Calculated properties

orthorhombic Hf0.5Zr0.5O2 between W(001) electrodes, Zr atom (bonded to 6 O at 2.07 to 2.53 Å and 1 H at 2.31 Å; bonded to the added H; 2.5 Å into the orthorhombic Hf0.5Zr0.5O2 from the electrode's outer plane that the polarization points away from) at interstitial H (1.5 Å into the orthorhombic Hf0.5Zr0.5O2 from the electrode's outer plane that the polarization points away from) in a stack; r²SCAN ΔSCF (remark: atoms' shifts narrowly missed their lab check; one small model of the interface; a final state screened by an electron from the metal, up to 1 eV under the poorly screened one; the oxide's binding energies are probably too high); Zr 3d binding energy relative to gas-phase ZrF4 (solid referenced to the Fermi level, gas to the vacuum level): -9.75 eV
ZnSe (zinc monoselenide), Ag at an interstitial site; r2SCAN; Bader charge of the Ag atom in charge state +1: 0.31 e
Ru (elemental ruthenium) in P63/mmc, random substitution of ruthenium by magnesium, defect-to-lattice-site ratio 6.2:100, frozen ions, orientationally averaged; r²SCAN + Kubo-Greenwood on PBEsol geometries; residual (zero-temperature) resistivity: 37.5 uOhm cm; ratio of residual resistivity ρ0 to defect content: 6.0 μΩ cm per % of sites
NbSi2 (niobium disilicide) in P6222, Ag diffusing by the vacancy mechanism, substitutional on the Si site, paired with V_Si; r2SCAN (remark: this method missed its lab check); extrinsic diffusion activation energy (fixed vacancy concentration): 0.74 eV
thermal ALD of W on W(110) from WBr5, then CH3OH, doses: 10 Pa for 2 s then 100 Pa for 10 s, with 5 s purges; a mean-field microkinetic model on RPBE//rev-vdW-DF2 (worse than guessing on published processes) (remark: this model missed its lab check; saturation is unsure, as dense layers rebuild the surface; no growth of W; that may be false, as this functional puts deposition too far uphill); net number of W atoms deposited per unit area per cycle at 100 °C: 0.00 atoms/nm²; net number of W atoms deposited per unit area per cycle at 200 °C: 0.00 atoms/nm²; net number of W atoms deposited per unit area per cycle at 300 °C: -0.020 atoms/nm²
substitutional Cu on an Ni site at the coincidence interface between Pnma NiSi(010) and Ta-terminated WC-type TaN(0001), most stable solute position, Γ = 1/1.42 atoms/nm², 5:19 interface supercell, twisted by 7.4°, TaN lattice strained 3.5% and -3%; r2SCAN (remark: an idealized interface, with no sites tried inside the TaN); distance between the copper solute and its closest silicon neighbor: 2.35 Å; distance between the copper solute and its closest nickel neighbor: 2.41 Å; distance between the copper solute and its closest tantalum neighbor: 2.74 Å; q_Bader of the Cu solute: -0.26 e; V_Voronoi of the Cu solute: 13.7 Å^3
thermally driven ALD of molybdenum on Mo(321) with [MoCp(η3-C3H5)(CO)2] in the first half-cycle and N2H4 in the second, doses: 10 Pa for 2 s then 100 Pa for 10 s, with 5 s purges; a mean-field microkinetic model on rev-vdW-DF2 (worse than guessing on published processes) (remark: this model missed its lab check; every site acts as a step edge in the model; the precursor already loosens a ligand as it lands; the model has no sink for the precursor's carbon, so any that stays limits growth; saturation is unsure, as dense layers rebuild the surface; self-limited growth, with solid C favoured); net number of Mo atoms deposited per unit area per cycle at 400 °C: 0.32 atoms/nm²
4H-SiC in P63mc, Al on Si's site next to P on C's site, in its lowest form at each charge; HSE06 (remark: not checked against measurements); change in defect formation energy at -1.5% volumetric strain under hydrostatic deformation, charge state 0: 321 meV; change in defect formation energy at +1.5% volumetric strain under hydrostatic deformation, charge state 0: -314 meV; strain-induced shift in formation energy under -2% in-plane biaxial strain on (001), charge state q = 0: 847 meV; strain-induced shift in formation energy under +2% in-plane biaxial strain on (001), charge state q = 0: -807 meV; formation energy relative to the unstrained crystal at -1% strain under [100] uniaxial stress, defect charge 0: 163 meV; formation energy relative to the unstrained crystal at +1% strain under [100] uniaxial stress, defect charge 0: -164 meV
InMe3 adsorbed on bare rutile GeO2(110), coverage 0.93 per nm², reacted: split into InC2H6 (on O) and CH3 (on Ge), 1 In-C bond opened; rev-vdW-DF2//r²SCAN+rVV10 (remark: not checked against measurements; depends on the slab's thickness); ΔE_ads, reactive, from the gas phase (exothermic < 0): -2.84 eV
a-InGaZnO (In:Ga:Zn = 2:1:2), O atom (bonded to 1 In, 1 Ga and 1 Zn; to 1 In, 1 Ga and 2 Zn without the defect; 2.80 Å from the defect) at interstitial H (charge +1; as a hydroxyl; nearest metals Ga at 2.4 Å, Zn at 2.4 Å, Ga at 2.9 Å, Zn at 3.0 Å and In at 3.3 Å); HSE06 on r²SCAN geometries (remark: such values missed their lab check; a learned potential made the glass; the sign means little, as η is near 1); ¹⁷O QCC (C_Q): 4.78 MHz
HfZrO4 (hafnium zirconate) in P-1, Pt at an interstitial site, ordered phase of the alloy; HSE06; nearest-neighbor Pt-O distance (charge state +4): 1.97 Å; nearest-neighbor Pt-O distance (charge state +2): 1.99 Å; nearest-neighbor Pt-O distance (charge state 0): 1.98 Å; nearest-neighbor Pt-O distance (charge state -2): 2.17 Å
a-HfO2 (6.7 OH/nm²), reaction O-H* + InMe3 → O-InMe2* + CH4 (first ligand exchange), A_cell = 1.19 nm²; r²SCAN+rVV10 (remark: one patch of a glass that a learned potential made); highest occupied orbital energy E_HOMO of the reacted slab (vacuum level at zero, any gaseous product desorbed): -5.74 eV; lowest unoccupied orbital energy of the slab on the vacuum scale after the step, once any gaseous product has left: -1.44 eV; change in outward dipole moment per cell from the pre-reaction to the post-reaction surface (any gaseous product removed): 0.02 e Å
SiO2 on (001) silicon (model 3), Si dangling bond (backed by three Si, a centre of the Pb family) near the interface, 0.9 Å into the Si from interface 1, total charge 0, reaction: Si-H + HF → Si-F + H2; r2SCAN (remark: one path at one site in one model; not checked against measurements); activation energy of the forward reaction: 1.54 eV
α-cristobalite SiO2(101) slab bearing 4.9 single silanols (≡Si-OH) per square nanometer of surface, band of the Hf-Cl stretch of Cl bonded to Hf (one mode per cell) at the reacting site after the step O-HfCl3* + H2 → O-HfHCl2* + HCl (earlier: HfCl4 binds at O-H and loses Cl as HCl), 1.6 nm² per periodic cell; PBEsol (remark: not checked against measurements; the product may have lower forms; rough, from few k-points); infrared intensity per cell, sum of the two in-plane polarizations: 28 km/mol
a perfect crystal of fcc Ir, pulled normal to (331) at 0 K with the lateral lattice held and no shear, in its smallest cell, which allows no slip; r2SCAN; σ̄_lat at peak normal stress, tension positive: 26.2 GPa
WSi2 (tungsten silicide) in I4/mmm, Re incorporated on the W sublattice, element-rich limits at μi = μi(pure element) or where a vacancy formation energy reaches zero, other compounds neglected; RPBE on r²SCAN geometries (remark: not checked against measurements; may not be converged with the cell's size); Re impurity formation energy in the W-rich limit, referenced to bulk Re: 0.10 eV; Re impurity formation energy in the Si-rich limit, referenced to bulk Re: -0.81 eV